CaMgHfGe2 (Cmmm), -2% biaxial strain in the (001) plane
functional: DFT (PBEsol)
atomic volume: 20 Å³ per atom

Sc3TiN4 (Pm-3m), +1% uniaxial strain along [111]
functional: SevenNet-0 (machine-learned potential)
energy relative to the unstrained structure: 0.831 meV/atom
uniaxial tensile stress (negative in compression): 2.452 GPa